DFT results

Formula  Space group  experimental value  Method  Shear modulus of elasticity [GPa]  Modulus of elasticity in tension [GPa]  Poisson coefficient  Crystallographic density D_x [g/cm^3]  Bulk modulus −V(∂P/∂V) [GPa]  Universal elastic anisotropy index
Ba2SmReO6  Fm-3m  -  DFT-r2SCAN  61.3  162  0.32  7.70  151  0.32
CdGa4P4S  #160  -  DFT-r2SCAN  46.4  117  0.26  4.30  81.4  0.56
CaLaPdAu  #216  -  DFT-r2SCAN  23.0  61.9  0.35  8.26  68.4  0.04
Hf6AuGa  #200  -  DFT-r2SCAN  68.9  174  0.26  13.8  123  0.42
Cu(BF4)F  #15  -  DFT-r2SCAN  12.1  31.0  0.28  3.29  21.8  3.3
Mg2AuZn  Cmcm  -  DFT-r2SCAN  35.1  90.8  0.29  7.21  73.6  1.1
Al(OH)3  P212121  Al(OH)3 (bayerite, P21/c): density 2.53 g/cm³ (298 K); Al(OH)3 (phase not stated): bulk modulus 49 GPa  DFT-r2SCAN  93.6  214  0.14  2.77  99.4  0.15
HfZrRh2  #63  -  DFT-r2SCAN  61.7  166  0.35  11.1  181  0.56
Sr3In4Ga2  #12  -  DFT-r2SCAN  26.5  64.8  0.22  5.53  37.8  0.53
Ca3Ag3SbP2  P-62m  -  DFT-r2SCAN  41.3  103  0.25  5.39  67.3  0.03
BaAuScSe3  #11  -  r2SCAN+rVV10  24.3  63.0  0.30  6.74  50.6  1.5
Mg5Pd3  P-62m  -  DFT-r2SCAN  30.5  81.6  0.34  5.33  82.9  1.2